At the PBEsol ΔSCF on r2SCAN+rVV10 geometries level, a surface Ir atom (bonded to 9 Ir, and to O of the adsorbate; 1.2 Å below the adsorbate-free surface's top heavy atom) beside intact adsorbed AlMe2(OiPr) on Ir(111), with a quarter layer of O in fcc hollows (2×2) (coverage 0.98 per nm²) (remark: its lab check passed, but had no case like this; at best metastable, as a reacted form is lower) shows a core-level Ir 4f7/2 binding energy (from the Fermi level, calibrated to one measured line) of 60.56 eV and a core-level Ir 4f7/2 binding-energy shift (relative to the substrate's own line) of -0.25 eV.